Calculations on the (100) surface of TiNiSi2 (Pmn21) (5.7 Å film) with r2SCAN+rVV10 yield a work function of 4.54 eV.
With PBEsol, we obtain for the (111) surface plane of L12 MnNi3 (No. 221) (4.0 Å film) a work function of 4.85 eV.